Crystal; Functional; ω_upper/ω_lower of the lowest phonon gap (r2SCAN, 1 for no gap); r2SCAN phonon cutoff frequency ω_max [cm^-1]; Lowest optical phonon frequency ω_opt(Γ) in r2SCAN (< 0 if imaginary) [cm^-1]
InN; r2SCAN, harmonic; 1.91; 598; 87